First-principles data

According to r²SCAN, Rh3PdGa2 in Pmc21 has a bulk modulus of 210 GPa.
According to r²SCAN, Mg4PdIn3 in P4/mmm has a bulk modulus of 55 GPa.
According to r²SCAN, Ca2MgIr4P3 in P-4m2 has a bulk modulus of 159 GPa.
According to r2SCAN+rVV10, PtGeS3 in C2/m has a bulk modulus of 31 GPa.
At the r²SCAN level, BaTi6O13 in P-1 shows a bulk modulus of 137 GPa.
At the r2SCAN+rVV10 level, Sc5Bi4 in I4/m shows a bulk modulus of 42 GPa.
At the r²SCAN level, Fe8Ge2B3 in Pmmn shows a bulk modulus of 186 GPa.
At the r²SCAN level, DyIrSi3 in I4mm shows a bulk modulus of 140 GPa.
According to r2SCAN+rVV10, Tl2BiP2S7 in C2/c has a bulk modulus of 22 GPa.
According to r²SCAN, NaSeH in R3m has a bulk modulus of 20 GPa.
According to r²SCAN, SrAg2HfF8 in Pmmm has a bulk modulus of 74 GPa.
According to r²SCAN, Mg16Al13 in I-43m has a bulk modulus of 54 GPa.
At the r2SCAN+rVV10 level, SrLaY2Se4 in P2/m shows a bulk modulus of 73 GPa.
According to r²SCAN, Y4NiSeS2 in P2/m has a bulk modulus of 80 GPa.
At the r²SCAN level, SmCr2Si2 in I4/mmm shows a bulk modulus of 99 GPa.
At the r²SCAN level, Sc5Zr in P-62m shows a bulk modulus of 62 GPa.
At the r²SCAN level, Y6RhS5 in C2/m shows a bulk modulus of 85 GPa.
According to r²SCAN, Heusler LaAg2In has a bulk modulus of 72 GPa.
According to r²SCAN, half-Heusler LuPtSb has a bulk modulus of 115 GPa.
At the r²SCAN level, Sr2Pt4GaGe3 in P-4m2 shows a bulk modulus of 110 GPa.
According to r²SCAN, CaRhGe in P4/nmm has a bulk modulus of 75 GPa.
According to r2SCAN+rVV10, PtPb3Bi in P42/mnm has a bulk modulus of 57 GPa.
At the r²SCAN level, Y2Mn3FeGe4 in P-4m2 shows a bulk modulus of 90 GPa.
At the r²SCAN level, MgAu3Al2 in P4/mmm shows a bulk modulus of 118 GPa.
At the r²SCAN level, Sr3Tc2O7 in I4/mmm shows a bulk modulus of 157 GPa.
According to r²SCAN, W3RhB3 in Cmcm has a bulk modulus of 344 GPa.
According to r2SCAN+rVV10, NaCdSb in Pnma has a bulk modulus of 38 GPa.
According to r²SCAN, HfSb2 in P4/nmm has a bulk modulus of 93 GPa.
According to r²SCAN, Y2Mo3O12 in Pba2 has a bulk modulus of 47 GPa.
According to r2SCAN+rVV10, GaTeF in Pnnm has a bulk modulus of 28 GPa.
According to r²SCAN, Ta2PdS5 in C2/m has a bulk modulus of 64 GPa.
At the r²SCAN level, CaScO(BO3) in Pnma shows a bulk modulus of 122 GPa.